Calculated properties

Sr in place of Hf paired with a vacancy of O at the 180° domain wall on (100) in polar orthorhombic (Pca21) Hf0.5Zr0.5O2, with the tetragonal pattern reversed and the polar layers in register, cations ordered in planes that alternate along c, charge 0, defect at (0, 0, 0) and (0.25, -0.25, 0.25) of the non-polar parent's cell, 3-fold O site, one defect per 51 Å² of wall by PBEsol on r2SCAN+rVV10 geometries (remark: not checked against measurements) -> abs(E_domain 1 − E_domain 2) of the defect 0.005 eV